Computed values

| crystal | case | functional | remark | excess energy of the Cl_Mo–V_Mo defect complex over the most favorable Cl state there [eV] |
|---|---|---|---|---|
| Cl diffusion along the coincidence interface of Mo(110) with bcc Ta(110) | coincidence lattice with 9:8 surface cells, θ = 19.5°, ε(Ta) = 1.1%, 1.1% | DFT-r2SCAN | this method missed its lab check; an idealized interface; metastable, as the host can rebuild around the defect; an atom of the conductor has entered the other material | 0.76 |